{"formula": "Cs2CdV2O6Cl2", "sg": "#8", "xc": "r2SCAN", "shear modulus [GPa]": 15.2, "Young's modulus [GPa]": 37.5, "Poisson ratio": 0.24, "ρ [g cm⁻³]": 3.90, "bulk modulus [GPa]": 22.6, "universal anisotropy index A^U": 0.66}